Calculated properties

Formula	Symmetry	Theory	Remark	Mixing enthalpy with respect to R$\bar{3}$ ZnSnO$_{3}$ and R$\bar{3}$ ZnGeO$_{3}$ [meV atom⁻¹]
Zn$_{2}$SnGeO$_{6}$	R3	PBE+D3	doubtful: it includes the strain energy of another functional's geometry	8.785